MgOs2ScY4 in R-3m, No. 166 was studied in optB88-vdW, where its density of states within about 0.2 eV of the Fermi energy equals 0.835 states/eV per atom.